Calculated properties

ScCd2NaSe3S in Cm | PBEsol | transverse speed of sound in a polycrystal: 1.471 km/s | elastic Debye temperature: 163.5 K